Computed values

| Crystal | Space group | Case | Functional | (ρλ)_c [10⁻¹⁶ Ω m²] |
|---|---|---|---|---|
| hexagonal NbPtSi | P63mc | using the HfPtSi cell parameters | DFT-PBEsol | 13.30 |
| tetragonal SrNiGa3 | I4mm | - | DFT-r2SCAN | 14.05 |
| trigonal CaSc2Te3 | P-3m1 | - | DFT-r2SCAN | 156.3 |
| trigonal CoAuIn3 | P3m1 | external pressure of 3 GPa | DFT-PBEsol | 30.71 |
| trigonal YScCu2Ga2 | P-3m1 | - | DFT-r2SCAN | 18.24 |
| tetragonal La2LuSnN | P4/mmm | - | DFT-r2SCAN | 14.60 |
| BaGeSb | P-6m2 | on the lattice of BaGeAs | DFT-PBEsol | 19.43 |
| hexagonal Y2ZnGe3 | P-6m2 | - | DFT-r2SCAN | 43.75 |